Compound & Symmetry & Case & Theory & Closest Cl-B contact [Å] & Closest Cl-Ti contact [Å] & Cl offset from the closest perfect-lattice B position (a vacancy) [Å] \\
\hline
TiB2 & P6/mmm & Cl trapped at a vacancy of B, Cl next to 3 B and 6 Ti & r²SCAN & 2.02 & 2.42 & 0.00 \\